[transition-state theory on HSE06-D3(BJ)//r2SCAN+rVV10 with a ωB97M-V cluster correction] OH-terminated α-cristobalite SiO2(101) with 4.9 OH nm⁻² as single silanols, reaction O-H* + LaCp3 → O-La(C5H5)2* + CpH (first ligand exchange), slab area 1.63 nm² per cell (remark: r2SCAN+rVV10 missed its lab check on barriers; the products lie above the transition state): log10(k_f/s⁻¹) at 100 °C starting from the adsorbed pre-reaction complex = 1.7, log10(k_f/s⁻¹) at 200 °C starting from the adsorbed pre-reaction complex = 3.9, log10(k_f/s⁻¹) at 300 °C starting from the adsorbed pre-reaction complex = 5.4, log10(k_f/s⁻¹) at 400 °C starting from the adsorbed pre-reaction complex = 6.5